Calculated properties

DFT-r2SCAN run on ferroelectric LiNbO3 (R3c), (11-20) surface, 10.3 Å film finished: surface energy = 1.20 J/m²
r2SCAN+rVV10 run on TaVN2 (Imm2), (100) surface, 4.3 Å film (remark: doubtful: it includes the strain energy of another functional's geometry) finished: surface energy = 3.78 J/m²
DFT-PBEsol run on CoNi2O3(10-10) surface (#164), 5.0 Å film finished: surface energy = 0.04 J/m²
DFT-PBE run on ordered Si0.875Ge0.125 (#215), neutral missing silicon atom (next to 4 Si), 32-atom cell finished: mean outward shift of the defect site's first shell of neighbours = -0.292 Å, largest shift of a host atom = 0.449 Å
DFT-r2SCAN run on ordered Al1.5Ga0.5O3 (#8), hydrogen replacing oxygen (site 3 of 6), 1 in 24 finished: lattice constant a = 11.97 Å, lattice constant b = 2.981 Å, lattice constant c = 5.714 Å, mean distance from the doped site to its 4 nearest neighbours = 2.159 Å, change in volume per atom = 2.146 %
DFT-PBEsol run on Cd5Se2Te3 (I-4m2), (100) surface, 4.5 Å film finished: electron affinity = 3.66 eV
DFT-PBE run on behierite (BTaO4) finished: static dielectric constant = 15.2
MS2 run on Ag3LiCd2 (P-3m1) finished: calculated band gap = 0.00 eV
PW91 run on Ti5Ge3 (#193), neutral missing titanium atom (8-fold site), 32-atom cell finished: density of states within about 0.4 eV of the Fermi level = 0.766 states/eV per atom
DFT-PBEsol run on NiAl2 (#164), tin replacing aluminum, 1 in 18 finished: lattice constant a = 2.813 Å, lattice constant c = 6.063 Å, mean distance from the doped site to its 3 nearest neighbours = 2.571 Å, change in volume per atom = 2.438 %
LAK run on ordered MgFeClI2.5Br0.5, 2D sheet finished: largest spin moment on one atom = 3.549 μB
DFT-PBE run on PtS2 (#164), 2D sheet, 3 layers finished: ionization energy = 5.22 eV
PET-OMat-S (machine-learned potential) run on ZrVNi4(100) surface (#12), 7.8 Å film finished: surface energy = 2.04 J/m²
DFT-PBEsol run on GeSSe (#9), gallium replacing germanium, 25% Ga finished: calculated widest gap near the Fermi level = 1.379 eV, calculated gap between filled and empty levels = 0.000 eV
DFT-PBEsol run on Lu3ScS4 (#221) (remark: doubtful: it includes the strain energy of another functional's geometry) finished: energy of mixing from ScS and LuS in the Fm-3m structure = 4.197 meV/atom
DFT-PBEsol run on Ti, thin film exposing the (0001) face, about 12 Å thick, with Zr for the outermost Ti finished: density of states within about 0.2 eV of the Fermi level = 0.896 states/eV per atom
DFT-PBE run on Mg6SiGe2(100) surface (#71), 6.8 Å film finished: work function = 4.09 eV
DFT (LDA) run on MgZn5O6 (P3m1), Ag substituting for Zn (site 2 of 5), 1 in 15 (remark: doubtful) finished: net spin moment of the cell = 0.335 μB, largest spin moment on one atom = 0.103 μB
DFT-PBEsol run on Zr2InN3 (#71) finished: density of states within about 0.4 eV of the Fermi level = 0.330 states/eV per atom
DFT (LDA) run on GaB2P3 (#119), silicon replacing phosphorus (next to 2 B), 1 in 15 (remark: doubtful: it includes the strain energy of another functional's geometry) finished: substitution energy = 1.02 eV
PBE+D3 run on ordered In0.4Al0.6As0.6P0.4 (#44) (remark: doubtful: it includes the strain energy of another functional's geometry) finished: energy of mixing from In2Al3P5 and In2Al3As5 in the Imm2 structure = 2.670 meV/atom
DFT-PBEsol run on ReW2O9 (#164) finished: formation energy = -2.12 eV per atom
DFT-PBE run on C54 TiSi2 (#70), niobium replacing titanium, 25% Nb finished: density of states within about 0.4 eV of the Fermi level = 0.292 states/eV per atom
rev-vdW-DF2 run on TiMoSe4 (P-6m2) finished: density of states within about 0.4 eV of the Fermi level = 0.322 states/eV per atom